crystal & case & functional & remark & result \\
\hline
Ag(PH3)⁺ + Cl + 2e⁻ channel in electron ionization of gaseous AgCl(PH3) & - & r²SCAN-D4//ωB97X-D3(BJ) & not checked against measurements & thermochemical threshold at 0 K 10.34 eV \\
a-GaZnO (Ga:Zn = 1:5) & Zn atom (bonded to 4 O; 3.66 Å from the defect) at an O vacancy (charge 0; the missing O was bonded to 1 Ga and 3 Zn; nearest metals Zn at 1.3 Å, Zn at 1.6 Å, Zn at 1.8 Å, Ga at 2.3 Å and Zn at 3.3 Å) & LAK on r²SCAN geometries & such values missed their lab check; a learned potential made the glass & QCC C_Q for Zn-67 21.5 MHz \\
the gas-phase reaction TaCl3(NMe2)2 → TaCl3(NMe2) + NMe2 & - & PBE0-D3(BJ) & - & Ta-L bond length in the reactant (L = leaving ligand, bound through N) 1.929 Å; Σ(Wiberg-Mayer bond orders) to the leaving ligand 1.18; relaxed force constant of the bond that breaks 391 N/m; Q_Bader(L), L = leaving ligand, reactant geometry -0.37 e; electronic dissociation energy to unrelaxed fragments 401 kJ mol⁻¹ \\
dissociative ionization of gaseous AgCl(CO) to AgCl⁺ + CO + 2e⁻ by electron impact & - & ωB97M-V//ωB97X-D3(BJ) & not checked against measurements & thermochemical threshold at 0 K 10.82 eV \\
the aqueous cleavage of the Si-Si bond of Si(SiH3)2(OH)-SiH3 (a cluster model of silicon) by water & 2 further explicit waters, in pure water, direct path with no adduct & ωB97M-V/C-PCM//B3LYP-D4 & this method missed its lab check; the change with temperature is unreliable & common logarithm of the transition-state theory (TST) rate per bond per second in pure water at 80 °C -7.7; common logarithm of the transition-state theory (TST) rate per bond per second in pure water at 160 °C -5.6 \\
a free-standing (101) film of 6 cation layers cut from tetragonal (P42/nmc) Hf0.5Zr0.5O2 & indexed on a 3.6 × 3.6 × 5.2 Å cell, Hf and Zr in alternate planes, bare, doped with 1 Ge for Hf per 45 Å² cell, dopants in the middle layers & r²SCAN+rVV10 & not checked against measurements & solution energy (rutile GeO2 consumed, monoclinic HfO2 formed) 0.154 eV per Ge; absolute difference in vacuum-level step between the doped and undoped films 0.03 eV \\
the reaction CH3CH* → CH2CH* + H* on Al/Rh-terminated RhAl(110) & - & rev-vdW-DF2 & this method missed its lab check & transition-state energy relative to the adsorbed reactant 0.48 eV \\
dissociation of adsorbed SiIOH into adsorbed SiOH and adsorbed I on the Ru/Si-terminated (110) surface of CsCl-type RuSi & - & RPBE//rev-vdW-DF2 & - & transition-state energy relative to the adsorbed reactant 0.14 eV \\